bare (110) face of tungsten, MoCl5 adsorbed on a full inhibitor layer of octylphosphonic acid (bound by OctPO3H2 → PC8H18O3* + ½ H2; 5.4 per nm²), in-plane cell area 1.48 nm² by transition-state theory on optB88-vdW//r²SCAN+rVV10 (remark: not checked against measurements; each molecule is taken to wait as the bound ion; the adsorbed precursor is ionized, so this holds only at about one per cell; with estimated vibrations) → activation energy for molecular desorption from the Arrhenius equation at 400 °C 1.59 eV, decadic logarithm of the molecular desorption rate constant in s⁻¹ at 250 °C 1.5, decadic logarithm of the molecular desorption rate constant in s⁻¹ at 400 °C 5.0, decadic logarithm of the molecular desorption rate constant in s⁻¹ at 550 °C 7.1
amorphous HfO2 with 6.7×10¹⁴ OH/cm², trimethylindium adsorbed on a full inhibitor layer of butanethiol (bound by BuSH + OH* → C4H9S* + H2O; 3.3 per nm²), in-plane cell area 1.19 nm² by transition-state theory on ωB97M-V//r²SCAN+rVV10 (remark: not checked against measurements; one patch of a glass that a learned potential made; with estimated vibrations) → activation energy for molecular desorption from the Arrhenius equation at 250 °C 0.93 eV, decadic logarithm of the molecular desorption rate constant in s⁻¹ at 150 °C 8.0, decadic logarithm of the molecular desorption rate constant in s⁻¹ at 250 °C 10.1, decadic logarithm of the molecular desorption rate constant in s⁻¹ at 350 °C 11.5
amorphous SiO2 with 4.1×10¹⁴ OH/cm², dicobalt hexacarbonyl tert-butylacetylene adsorbed on a full inhibitor layer of (dimethylamino)trimethylsilane (bound by SiMe3(NMe2) + H* → SiC3H9* + C2H7N; 2.8 per nm²), less one molecule per cell,, in-plane cell area 1.45 nm² by transition-state theory on ωB97M-V//r²SCAN+rVV10 (remark: not checked against measurements; its electronic state is in doubt; one patch of a glass that a learned potential made; the slab has a lower form; with estimated vibrations) → activation energy for molecular desorption from the Arrhenius equation at 250 °C 0.83 eV, decadic logarithm of the molecular desorption rate constant in s⁻¹ at 150 °C 9.1, decadic logarithm of the molecular desorption rate constant in s⁻¹ at 250 °C 11.0, decadic logarithm of the molecular desorption rate constant in s⁻¹ at 350 °C 12.2